First-principles data

[r2SCAN] Sm3ReO8 in P21/c, #14: d_NN(Re–O) = 1.80 Å, d_NN(Sm–O) = 2.23 Å
[r2SCAN] YPt4ZnAl2 in R-3m: d_NN(Pt–Zn) = 2.52 Å, d_NN(Pt–Al) = 2.53 Å, d_NN(Y–Pt) = 3.03 Å
[r2SCAN] Pd2Pt5Cu in I4/mmm, #139: d_NN(Pt–Cu) = 2.72 Å, shortest Pt–Pt distance = 2.72 Å, shortest Pd–Pd distance = 2.74 Å
[r2SCAN] Mo2IrB2 in Pnnm, #58: shortest B–B distance = 1.86 Å, d_NN(Ir–B) = 2.15 Å, d_NN(Mo–B) = 2.32 Å
[r2SCAN+rVV10] C9H15N5O3 in P-1, #2: d_NN(H–O) = 0.97 Å, d_NN(H–N) = 1.02 Å, d_NN(C–H) = 1.08 Å, d_NN(C–O) = 1.22 Å, d_NN(O–N) = 1.27 Å, d_NN(C–N) = 1.33 Å
[r2SCAN] LiURuO6 in P-31c, #163: d_NN(Ru–O) = 1.94 Å, d_NN(Li–O) = 2.08 Å, d_NN(U–O) = 2.09 Å
[r2SCAN+U] Cu2NiAsO6 in C2/c, #15: d_NN(As–O) = 1.72 Å, d_NN(Ni–O) = 1.87 Å, d_NN(Cu–O) = 1.93 Å
[r2SCAN] La6CoIr2Au in R3, #146: d_NN(La–Co) = 2.78 Å, d_NN(La–Ir) = 2.91 Å, d_NN(La–Au) = 3.09 Å
[r2SCAN] Ga3Ge in P4/mmm: shortest Ga–Ga distance = 2.78 Å, shortest Ge–Ge distance = 2.78 Å
[r2SCAN] ScPd2Ag in P4/mmm, #123: d_NN(Pd–Ag) = 2.81 Å, d_NN(Sc–Pd) = 2.81 Å
[r2SCAN] Ti2NbMo in C2/m, #12: d_NN(Nb–Mo) = 2.66 Å, d_NN(Ti–Mo) = 2.68 Å, shortest Ti–Ti distance = 2.85 Å
[r2SCAN+rVV10] C6H7N3O in C2/c: d_NN(H–O) = 1.00 Å, d_NN(H–N) = 1.01 Å, d_NN(C–H) = 1.08 Å, d_NN(C–N) = 1.30 Å
[r2SCAN] TiMnNiAl in F-43m, #216: d_NN(Mn–Al) = 2.53 Å, d_NN(Ni–Al) = 2.53 Å, d_NN(Ti–Mn) = 2.53 Å
[r2SCAN+rVV10] GeO2N in P2/m: shortest N–N distance = 1.09 Å, d_NN(Ge–O) = 1.76 Å
[r2SCAN] Mg2FeRuGe2 in Ibam, #72: d_NN(Fe–Ge) = 2.49 Å, d_NN(Ru–Ge) = 2.49 Å, d_NN(Mg–Ge) = 2.76 Å
[r2SCAN] Pd2ZnAl6 in C2/m, #12: shortest Al–Al distance = 2.70 Å, d_NN(Pd–Al) = 2.72 Å, d_NN(Zn–Al) = 2.75 Å
[r2SCAN] RuRhAlSi in F-43m, #216: d_NN(Rh–Al) = 2.55 Å, d_NN(Ru–Al) = 2.55 Å, d_NN(Ru–Si) = 2.55 Å
[r2SCAN+rVV10] Ba2Pd4BiSb3 in P-4m2: d_NN(Pd–Sb) = 2.69 Å, d_NN(Pd–Bi) = 2.77 Å, d_NN(Ba–Pd) = 3.54 Å
[r2SCAN] Ta3V8Al in R3m: shortest V–V distance = 2.46 Å, d_NN(Ta–V) = 2.91 Å, d_NN(V–Al) = 2.92 Å
[r2SCAN] La4Mg3Co in P4/mmm, #123: d_NN(La–Co) = 3.14 Å, d_NN(La–Mg) = 3.44 Å
[r2SCAN] Pd3Sn2As in Cmc21, #36: d_NN(Pd–As) = 2.48 Å, d_NN(Pd–Sn) = 2.64 Å
[r2SCAN+rVV10] Sc4Bi3Te in Cmmm, #65: d_NN(Sc–Bi) = 2.96 Å, d_NN(Sc–Te) = 2.99 Å
[r2SCAN+rVV10] Fr2BiInI6 in Fm-3m, #225: d_NN(Bi–I) = 3.07 Å, d_NN(In–I) = 3.15 Å, d_NN(Fr–I) = 4.39 Å
[r2SCAN] Sr2Rh2Cu15 in R-3m, #166: shortest Cu–Cu distance = 2.45 Å, shortest Rh–Rh distance = 2.52 Å, d_NN(Sr–Rh) = 3.03 Å